Calculated properties

## Si3Ge in the P-4m2 structure with 4.17% Tl occupancy of the Si sublattice (1.5×10²¹ cm⁻³), ordered alloy, charge-neutral dopants repeated periodically, Si_2Ge_2-coordinated site, cell at the pristine-host r2SCAN lattice, site symmetry mm2 (C2v), spin-orbit omitted
LAK on r²SCAN geometries results
remark: the same calculation in HSE06 missed its lab check; another form is close in energy, and other methods may prefer it
calculated dopant-induced band-gap change ΔE_g between host-derived band edges: -0.291 eV

## reaction Mo(CH3C(CH2)(CH3)N)((CH3)3CN)(N(CH3)2)2* → Mo((CH3)3CN)(N(CH3)2)2* + CH3C(CH2)(CH3)N* on Mo/Si-terminated tetragonal MoSi2(110)
r²SCAN+rVV10//rev-vdW-DF2 results
remark: this method puts whole depositions too far uphill
reaction energy relative to isolated adsorbed species, without coadsorbate interactions: -1.42 eV

## originally bare Cu2O(111) in which 0.8 O per nm² were replaced by 2 Cl apiece, removal of one surface atom as CuCl(g), 1.24 nm² slab cell
RPBE//r²SCAN+rVV10 results
remark: not checked against measurements; a rebuilt layer, which a real surface needn't reach; an upper bound; its electronic state is in doubt
lowest removal energy found among the sites, with any ligands supplied by the surface: 2.07 eV

## (-111)-oriented monoclinic ZrO2 after surface hydroxylation (4.5 × 10¹⁴ OH/cm² in bridging sites), C atom (bonded to 2 O and C) of intact adsorbed EtCOOH, adsorbed at an areal density of 0.75/nm²
r²SCAN ΔSCF on r²SCAN+rVV10 geometries results
remark: not checked against measurements; at best metastable, as a reacted form is lower; a bond of the surface opens; less sure, as electrons probably drifted into a level that the hole pulls down
core-level shift of C 1s with respect to the C bonded to 2 O and C in gaseous propanoic acid: -1.38 eV
final-state (screening) part of the C 1s shift (relative to C bonded to 2 O and C in gaseous EtCOOH): -1.69 eV

## clean (101) face of TiO2 in the anatase structure, surface O atom (bonded to 2 Ti, and to Si of the adsorbate; 0.1 Å above the adsorbate-free surface's top heavy atom) beside reacted SiH2Cl2 (split into ClH2Si (on O and Ti) and Cl (on Ti)), adsorbed at an areal density of 0.86/nm²
r²SCAN+rVV10 results
remark: other products may be lower
shortest O-Ti bond distance: 2.00 Å
maximum O–Ti bond length: 2.11 Å
bond length between surface O and adsorbate Si: 1.64 Å

## water-induced Si–Ge bond scission in aqueous Si(GeH3)(OH)2-GeH3 (a molecular model of SiGe), no further explicit waters, etchant at 1 mol/L, direct path with no adduct
ωB97M-V/SMD//B3LYP-D4 results
remark: this method missed its lab check; ωB97M-V's barriers for Ge and SiGe are far above those from measured etch rates
Gibbs free energy of activation ΔG‡ at 25 °C for the greatest climb from the reactants or any previously reached minimum: 123.0 kJ mol⁻¹
log10 of the pseudo-first-order Eyring rate constant per bond in s⁻¹ at 25 °C in pure water: -8.8

## tetragonal (P42/nmc) ZrO2 with Sr on 6.25% of the cation sites and Nb on 12.5% of the cation sites, stress-free, one quasi-random Zr26Nb4Sr2O64 cell
r²SCAN+rVV10 results
remark: the tetragonal cell is distorted, and is tetragonal only on average
Born effective charge Z* of Nb (average): 6.27 e
Born effective charge Z* of Zr (average): 5.43 e
Born effective charge Z* of Sr (average): 2.60 e
Born effective charge Z* of O (average): -2.68 e

## HfO2 + 6.25 at.% Gd (cation basis), orthorhombic Pbca, antipolar, with 1.56% of O sites empty to balance the dopant charge, Hf30Gd2O63 SQS supercell, one configuration, matched to the polar phase's (001) plane at -3% biaxial strain, own lowest-energy orientation
HSE06 on r²SCAN+rVV10 geometries results
remark: not checked against measurements; 4f levels left out
shift of the highest occupied level from its position in the polar Pca2_1 film, using anion alignment: -0.18 eV
ΔE_C relative to the polar Pca21 film (aligned at the anions): 0.45 eV

## Al(N(CH3)2)2(Me-amd)* → Al(N(CH3)2)(Me-amd)* + N(CH3)2* on the Al/Ru-terminated RuAl(110) surface, Me-amd: N,N'-dimethylacetamidinate
rev-vdW-DF2 results
remark: this method missed its lab check
intrinsic activation energy of the surface step, from the adsorbed reactant: 0.52 eV
energy of the activated complex relative to the reactant in the gas phase: -2.16 eV

## a-InGaZnO (In:Ga:Zn = 1:1:2), Ga atom (bonded to 4 O; 3.07 Å from the defect) at an O vacancy (charge +2; the missing O was bonded to 1 In and 2 Zn; nearest metals Zn at 2.0 Å, Zn at 2.4 Å, In at 2.7 Å, Ga at 3.1 Å and Ga at 3.5 Å)
LAK on r²SCAN geometries results
remark: such values missed their lab check; a learned potential made the glass
⁷¹Ga quadrupole coupling C_Q (eQV_zz/h): 32.3 MHz

## zinc blende aluminium arsenide (#216), vanadium-on-aluminum substitution, M_tot = 2 μ_B at q = 0, M_tot = 3 μ_B at q = -1
r²SCAN results
remark: this method missed its lab check
(-1/0) thermodynamic transition level above the valence band edge: 1.61 eV
(-1/0) thermodynamic transition level below the conduction band edge: 0.20 eV

## alpha-cristobalite SiO2 (101) surface carrying 4.9 × 10¹⁴ single silanols/cm², band of the symmetric C-H stretch of CH3 bonded to N (one mode per cell) at the reacting site after the step O-HfCl3* + MeNH2 → O-HfCl2(NHMe)* + HCl (earlier: HfCl4 binds at O-H and loses Cl as HCl), 1.6 nm² per periodic cell
rev-vdW-DF2 results
remark: the product may have lower forms
average length of the bonds undergoing the stretching vibration: 1.103 Å

## a single Ge adatom on W(100)
transition-state theory on RPBE with r²SCAN+rVV10's prefactor results
remark: the same calculation in r2SCAN+rVV10 missed its lab check on barriers
rate constant k_hop(25 °C) per path, easiest direction: 4.1e-13 s⁻¹
rate constant k_hop(100 °C) per path, easiest direction: 4.6e-08 s⁻¹
rate constant k_hop(250 °C) per path, easiest direction: 0.027 s⁻¹
rate constant k_hop(400 °C) per path, easiest direction: 42 s⁻¹

## cubic Cu (copper) (#225), cleavage fracture on a (111) plane decorated with Al_Cu substitutional defects, 9.04 Al atoms/nm² (1 per 2 primitive surface cells), charge-neutral supercell, cleaved between atomic layers 2.06 Å apart
RPBE on rescaled r²SCAN geometries results
remark: the same calculation in r2SCAN missed its lab check
E_seg per Al atom (bulk → relaxed cleavage surface, negative values weaken cohesion): -0.14 eV
relative shift of the relaxed separation work from the pure-crystal value: -8.7 %

## wurtzite GaN (P63mc), Zn on Ga's site next to a vacancy of Ga, net spin 2 μB at charge 0 and 3 μB at charge -1, in a metastable form at charge 0
HSE06 results
remark: the same atoms are lower as another defect; may be a broken-symmetry spin state; the spin is unsure; the carrier changes its orbital on the way; from an extrapolated curve; such barriers missed their lab check, and real ones can be far lower
classical barrier for hole capture at charge state -1 (configuration-coordinate diagram): 0.13 eV

## Au on Zr's site in amorphous Ru50Zr50, mean over sites
RPBE on r²SCAN geometries results
remark: the same calculation in r2SCAN missed its lab check; a learned potential made the glass; some hops end in hardly any well; only 1 site gave a value; sites were chosen for an easy hop of the host's atom
difference in vacancy-mediated diffusion activation energy from Zr self-diffusion, taken as barrier difference less vacancy binding energy: -0.02 eV

## AlN(10-10) passivated with one NH2 group per top-layer Al and one H atom per top-layer N, reaction N-H* + Ti(NMe2)4 → N-Ti(NMe2)3* + HNMe2 (first ligand exchange), A_cell = 0.93 nm²
r²SCAN+rVV10 results
remark: other bonds change too
calculated electronic gap of the thin slab model with its surface states following the reaction and release of any volatile product: 1.88 eV

## charge-compensated La/Sc co-doped polar orthorhombic ZrO2 (Pca2_1) with La on 6.25% and Sc on 6.25% of cation sites and vacancies on 3.12% of O sites, stress-free, single Zr28La2Sc2O62 special quasirandom structure, lowest-barrier path found without constraints for polarization reversal in 32 formula units
HSE06 on r²SCAN+rVV10 geometries results
remark: a more distorted form of the stress-free polar phase is lower; the saddle is unconfirmed
calculated energy band gap (at the transition state): 5.10 eV

## amorphous In-Ga mixed oxide with a molar In-to-Ga ratio of 3:1, O atom (bonded to 2 In and 1 Ga; 2.80 Å from the defect) at an O vacancy holding one H (charge -1; as H on metal; the missing O was bonded to 2 In and 2 Ga; nearest metals Ga at 1.8 Å, In at 2.3 Å, In at 2.6 Å, Ga at 3.4 Å and Ga at 3.5 Å)
r²SCAN results
remark: such values missed their lab check; a learned potential made the glass; the structure isn't a minimum in HSE06; it may ionize in a larger cell; metals trap two of the electrons, and in HSE06 such forms are almost never as stable as charge +1; includes a lasting rearrangement of the glass
nuclear quadrupole coupling constant C_Q of ¹⁷O: 5.08 MHz
quadrupolar asymmetry: 0.03

## amorphous Ga-Zn mixed oxide with a molar Ga-to-Zn ratio of 5:1, Ga atom (neighbours O at 1.84, 1.84 and 1.87 Å; H at 1.55 Å; nearest metal Ga at 2.78 Å; 1.55 Å from the defect) at an O vacancy holding two H (charge 0; as two H on metals; the missing O was bonded to 3 Ga; nearest metals Ga at 1.7 Å, Ga at 1.9 Å, Ga at 2.3 Å, Ga at 3.3 Å and Ga at 3.4 Å)
LAK ΔSCF on r²SCAN geometries results
remark: not checked against measurements; a learned potential made the glass
Ga 2p core-level shift (CLS) from the mean Ga binding energy in the pristine film: -0.13 eV

## rock salt magnesia, iron-on-magnesium substitution, M_tot = 4 μ_B at q = +2, M_tot = 5 μ_B at q = +1
HISS + one-dimensional multiphonon theory with HSE06 coupling results
remark: other routes probably dominate; such values missed their lab check badly, and real capture can be far faster
hole capture cross-section σ_p at room temperature via direct multiphonon emission, defect charge q = +1 before capture: 1.4e-23 cm²

## initially bare Nb(110), after adsorbing 6.5 O per nm², removal of one surface atom as Nb(g), 0.92 nm² cell
rev-vdW-DF2//r²SCAN+rVV10 results
remark: not checked against measurements; an upper bound
lowest removal energy found among the sites, with any ligands supplied by the surface: 7.97 eV

## an extra Ta atom in organosilicate glass (SiCOH) with CH2 as a quarter of its bridges, charge +1, mean over cells
r²SCAN results
remark: the glass is a bond-switching model
Bader charge on the tantalum (Ta) atom before migration: 2.20 e
total magnetic moment in the initial state of migration: 0.0 Bohr magnetons
distance from Ta to its nearest atom at the start of migration: 1.77 Å
strain energy of the amorphous host at the initial state of the hop: 10.97 eV

## surface reaction SiH3Cl_ad → SiH2Cl_ad + H_ad on Si-terminated WSi2(112) (tetragonal phase) in the presence of 12.1 coadsorbed F per nm², slab cell with a surface area of 1.24 nm²
optB88-vdW//rev-vdW-DF2 results
remark: not checked against measurements; the surface itself rearranges; an adsorbed state may be short-lived; the layer rearranges into a higher form than its reference, and a lower one may exist; the layer has a lower arrangement that the search missed; the search may have missed a lower arrangement of the layer; may include a further rebuilding of the surface
reaction energy relative to isolated adsorbed species, without coadsorbate interactions: -0.45 eV